First-principles data

Task: estimate the rVV10 result for Li_Cu in CuSiO3 (copper(II) metasilicate) in Pmma, no. 51 (1 of 8 replaced) (remark: not the ground state).
Answer: net spin moment of the cell 6 μB and largest spin moment on one atom 0.623 μB

Q: What does HSE06 give for Au_Tl in YPdTl in P31m, no. 157 (1 of 9 replaced)?
A: The substitution energy is -0.19 eV.